Computed values

| Compound | Space group | Case | Method | Remark | Result |
|---|---|---|---|---|---|
| ordered BaTe0.5Se0.5 | #166 | conduction electrons | r2SCAN + SOC | - | Seebeck coefficient at 900 K and a carrier concentration of 1e+18 cm⁻³ -638 μV K⁻¹; Seebeck coefficient at 900 K and a carrier concentration of 1e+19 cm⁻³ -440 μV K⁻¹; Seebeck coefficient at 900 K and a carrier concentration of 1e+20 cm⁻³ -247 μV K⁻¹; Seebeck coefficient at 900 K and a carrier concentration of 1e+21 cm⁻³ -90 μV K⁻¹ |
| CuGa2AsSe2 | #119 | positive charge carriers (holes) | HSE06 + SOC | - | Seebeck coefficient at 900 K and a carrier concentration of 1e+18 cm⁻³ 578 μV K⁻¹; Seebeck coefficient at 900 K and a carrier concentration of 1e+19 cm⁻³ 470 μV K⁻¹; Seebeck coefficient at 900 K and a carrier concentration of 1e+20 cm⁻³ 282 μV K⁻¹; Seebeck coefficient at 900 K and a carrier concentration of 1e+21 cm⁻³ 126 μV K⁻¹ |
| MgCdSe2 | R3m | electrons | HSE06 + SOC | - | Seebeck coefficient at 900 K and a carrier concentration of 1e+18 cm⁻³ -406 μV K⁻¹; Seebeck coefficient at 900 K and a carrier concentration of 1e+19 cm⁻³ -216 μV K⁻¹; Seebeck coefficient at 900 K and a carrier concentration of 1e+20 cm⁻³ -75 μV K⁻¹ |
| ZrSe2S | #11 | positive charge carriers (holes) | HSE06 + SOC | - | Seebeck coefficient at 900 K and a carrier concentration of 1e+18 cm⁻³ 653 μV K⁻¹; Seebeck coefficient at 900 K and a carrier concentration of 1e+19 cm⁻³ 573 μV K⁻¹; Seebeck coefficient at 900 K and a carrier concentration of 1e+20 cm⁻³ 376 μV K⁻¹; Seebeck coefficient at 900 K and a carrier concentration of 1e+21 cm⁻³ 182 μV K⁻¹ |
| SbS2 | #12 | positive charge carriers (holes) | HSE06 + SOC | - | Seebeck coefficient at 900 K and a carrier concentration of 1e+18 cm⁻³ 758 μV K⁻¹; Seebeck coefficient at 900 K and a carrier concentration of 1e+19 cm⁻³ 567 μV K⁻¹; Seebeck coefficient at 900 K and a carrier concentration of 1e+20 cm⁻³ 371 μV K⁻¹; Seebeck coefficient at 900 K and a carrier concentration of 1e+21 cm⁻³ 181 μV K⁻¹ |
| I-copper tungsten sulfide | - | positive charge carriers (holes) | HSE06 + SOC | - | Seebeck coefficient at 900 K and a carrier concentration of 1e+18 cm⁻³ 754 μV K⁻¹; Seebeck coefficient at 900 K and a carrier concentration of 1e+19 cm⁻³ 556 μV K⁻¹; Seebeck coefficient at 900 K and a carrier concentration of 1e+20 cm⁻³ 360 μV K⁻¹; Seebeck coefficient at 900 K and a carrier concentration of 1e+21 cm⁻³ 177 μV K⁻¹ |
| La4N2Te2Se | C2/m | holes | r2SCAN + SOC | The undoped crystal's own electrons and holes change the coefficient by 10 μV/K or more up to 10¹⁸ per cm³ at 900 K, and the second set's often at heavier doping and lower temperature too. Those values hang on the gap, and on giving electrons and holes the same relaxation time. r2SCAN usually makes a gap too narrow. HSE06 gives these bands a gap of 1.21 eV | Seebeck coefficient at 900 K and a carrier concentration of 1e+18 cm⁻³ 335 μV K⁻¹; Seebeck coefficient at 900 K and a carrier concentration of 1e+19 cm⁻³ 457 μV K⁻¹; Seebeck coefficient at 900 K and a carrier concentration of 1e+20 cm⁻³ 274 μV K⁻¹; Seebeck coefficient at 900 K and a carrier concentration of 1e+21 cm⁻³ 117 μV K⁻¹ |
| thallous oxide | #166 | conduction electrons | HSE06 + SOC | - | Seebeck coefficient at 900 K and a carrier concentration of 1e+18 cm⁻³ -400 μV K⁻¹; Seebeck coefficient at 900 K and a carrier concentration of 1e+19 cm⁻³ -401 μV K⁻¹; Seebeck coefficient at 900 K and a carrier concentration of 1e+20 cm⁻³ -218 μV K⁻¹; Seebeck coefficient at 900 K and a carrier concentration of 1e+21 cm⁻³ -80 μV K⁻¹ |
| chalcopyrite Ga2AsP | I-42d | holes | r2SCAN + SOC | - | Seebeck coefficient at 900 K and a carrier concentration of 1e+18 cm⁻³ 653 μV K⁻¹; Seebeck coefficient at 900 K and a carrier concentration of 1e+19 cm⁻³ 456 μV K⁻¹; Seebeck coefficient at 900 K and a carrier concentration of 1e+20 cm⁻³ 267 μV K⁻¹; Seebeck coefficient at 900 K and a carrier concentration of 1e+21 cm⁻³ 112 μV K⁻¹ |
| PbCN2 | Pnma | electrons | r2SCAN + SOC | - | Seebeck coefficient at 900 K and a carrier concentration of 1e+18 cm⁻³ -635 μV K⁻¹; Seebeck coefficient at 900 K and a carrier concentration of 1e+19 cm⁻³ -437 μV K⁻¹; Seebeck coefficient at 900 K and a carrier concentration of 1e+20 cm⁻³ -243 μV K⁻¹; Seebeck coefficient at 900 K and a carrier concentration of 1e+21 cm⁻³ -79 μV K⁻¹ |
| TiSnO4 | #119 | positive charge carriers (holes) | r2SCAN + SOC | - | Seebeck coefficient at 900 K and a carrier concentration of 1e+18 cm⁻³ 853 μV K⁻¹; Seebeck coefficient at 900 K and a carrier concentration of 1e+19 cm⁻³ 655 μV K⁻¹; Seebeck coefficient at 900 K and a carrier concentration of 1e+20 cm⁻³ 457 μV K⁻¹; Seebeck coefficient at 900 K and a carrier concentration of 1e+21 cm⁻³ 259 μV K⁻¹ |
| NbO(PO4) | Pna21 | holes | r2SCAN + SOC | - | Seebeck coefficient at 900 K and a carrier concentration of 1e+18 cm⁻³ 802 μV K⁻¹; Seebeck coefficient at 900 K and a carrier concentration of 1e+19 cm⁻³ 603 μV K⁻¹; Seebeck coefficient at 900 K and a carrier concentration of 1e+20 cm⁻³ 405 μV K⁻¹; Seebeck coefficient at 900 K and a carrier concentration of 1e+21 cm⁻³ 209 μV K⁻¹ |
| RbLi2(BH4)3 | #180 | positive charge carriers (holes) | HSE06 + SOC | - | Seebeck coefficient at 900 K and a carrier concentration of 1e+18 cm⁻³ 782 μV K⁻¹; Seebeck coefficient at 900 K and a carrier concentration of 1e+19 cm⁻³ 584 μV K⁻¹; Seebeck coefficient at 900 K and a carrier concentration of 1e+20 cm⁻³ 388 μV K⁻¹; Seebeck coefficient at 900 K and a carrier concentration of 1e+21 cm⁻³ 207 μV K⁻¹ |
| SbAsTe3 | #12 | positive charge carriers (holes) | HSE06 + SOC | - | Seebeck coefficient at 900 K and a carrier concentration of 1e+18 cm⁻³ -67 μV K⁻¹; Seebeck coefficient at 900 K and a carrier concentration of 1e+19 cm⁻³ 75 μV K⁻¹; Seebeck coefficient at 900 K and a carrier concentration of 1e+20 cm⁻³ 233 μV K⁻¹; Seebeck coefficient at 900 K and a carrier concentration of 1e+21 cm⁻³ 122 μV K⁻¹ |
| BiGeF5 | #1 | positive charge carriers (holes) | r2SCAN + SOC | The holes are so heavy that they may hop rather than move in bands, which the calculation assumes | Seebeck coefficient at 900 K and a carrier concentration of 1e+18 cm⁻³ 811 μV K⁻¹; Seebeck coefficient at 900 K and a carrier concentration of 1e+19 cm⁻³ 613 μV K⁻¹; Seebeck coefficient at 900 K and a carrier concentration of 1e+20 cm⁻³ 414 μV K⁻¹; Seebeck coefficient at 900 K and a carrier concentration of 1e+21 cm⁻³ 216 μV K⁻¹ |
| wurtzite-stannite Cu2CdGeS4 | Pmn21 | electrons | HSE06 + SOC | - | Seebeck coefficient at 900 K and a carrier concentration of 1e+18 cm⁻³ -429 μV K⁻¹; Seebeck coefficient at 900 K and a carrier concentration of 1e+19 cm⁻³ -238 μV K⁻¹; Seebeck coefficient at 900 K and a carrier concentration of 1e+20 cm⁻³ -94 μV K⁻¹ |